First-principles data

AlB3C3 (Pnma), compare: mixture by BEEF-vdW -> BEEF-vdW formation energy -0.015 eV atom⁻¹, formation energy uncertainty from the BEEF-vdW ensemble 0.150 eV atom⁻¹, spread in the energy relative to the mixture of competing phases 57 meV/atom, fraction of the ensemble in which it is lower in energy than the mixture of competing phases 8 %
Li$_3$(B$_2$H$_7$)(BH$_4$)$_2$ (No. 65), compare: mixture by BEEF-vdW -> BEEF-vdW formation energy -0.252 eV atom⁻¹, formation energy uncertainty from the BEEF-vdW ensemble 0.102 eV atom⁻¹, spread in the energy relative to the mixture of competing phases 15 meV/atom, fraction of the ensemble in which it is lower in energy than the mixture of competing phases 1 %
ZnBeTe$_2$ (No. 122), compare: mixture by BEEF-vdW -> BEEF-vdW formation energy -0.397 eV atom⁻¹, formation energy uncertainty from the BEEF-vdW ensemble 0.081 eV atom⁻¹, spread in the energy relative to the mixture of competing phases 9 meV/atom, fraction of the ensemble in which it is lower in energy than the mixture of competing phases 13 %
LaY2RhAl3Si2 (Amm2), compare: mixture by BEEF-vdW -> BEEF-vdW formation energy -0.789 eV atom⁻¹, formation energy uncertainty from the BEEF-vdW ensemble 0.084 eV atom⁻¹, spread in the energy relative to the mixture of competing phases 11 meV/atom, fraction of the ensemble in which it is lower in energy than the mixture of competing phases 5 %
YPtAuCd (No. 216), compare: mixture by BEEF-vdW -> BEEF-vdW formation energy -0.762 eV atom⁻¹, formation energy uncertainty from the BEEF-vdW ensemble 0.108 eV atom⁻¹, spread in the energy relative to the mixture of competing phases 31 meV/atom, fraction of the ensemble in which it is lower in energy than the mixture of competing phases 52 %
Ta$_2$MoC$_2$ (No. 129), compare: mixture by BEEF-vdW -> BEEF-vdW formation energy -0.501 eV atom⁻¹, formation energy uncertainty from the BEEF-vdW ensemble 0.161 eV atom⁻¹, spread in the energy relative to the mixture of competing phases 9 meV/atom, fraction of the ensemble in which it is lower in energy than the mixture of competing phases 100 %
Sc$_{12}$Co$_7$B$_{16}$ (No. 191), compare: mixture by BEEF-vdW -> BEEF-vdW formation energy -0.593 eV atom⁻¹, formation energy uncertainty from the BEEF-vdW ensemble 0.077 eV atom⁻¹, spread in the energy relative to the mixture of competing phases 10 meV/atom, fraction of the ensemble in which it is lower in energy than the mixture of competing phases 0.00 %